First-principles data

| Crystal | Space group | System | Method | Remark | Result |
|---|---|---|---|---|---|
| hexagonal lanthanum(III) oxide | P-3m1, #164 | Al_La–N_O complex, charge +2, at a 4-fold site of O, C1 symmetry, local vibrational mode: the 3rd highest of 5, mainly a stretch of O-Al | r2SCAN meta-GGA | its lab check passed, but had no case like this | harmonic frequency 693 cm^-1; ω_harm (¹⁶O→¹⁸O, one O at 1.79 Å from defect Al) 675 cm^-1 |
| wet-etch cleavage of the B–N linkage in B(NH2)2–NHB(NH2)2 by HF together with H3O⁺ in aqueous solution, a cluster model for boron nitride | - | 1 M pre-complexed etchant, +3 explicit H2O, associative route | ωB97M-V/C-PCM//B3LYP-D4 | this method missed its lab check; the change with temperature is unreliable; probably overstates the barrier, as another protonated group would leave first | base-10 logarithm of the per-bond Eyring rate in s⁻¹ at 80 °C and a pre-associated etchant concentration of 1 mol L⁻¹ 1.5 |